formula & system & theory & remark & quadrupole coupling C_Q of ¹⁷O [MHz] & field-gradient asymmetry η \\
\hline
amorphous indium zinc oxide with an atomic In:Zn ratio of 1:3 & O atom (bonded to 2 In and 1 Zn; 3.99 Å from the defect) at interstitial H (charge -1; as H on metal; nearest metals Zn at 1.6 Å, Zn at 2.4 Å, Zn at 2.4 Å, Zn at 2.7 Å and Zn at 3.2 Å) & r²SCAN & such values missed their lab check; a learned potential made the glass; usually not the lowest form at this charge; includes a lasting rearrangement of the glass & 4.81 & 0.14 \\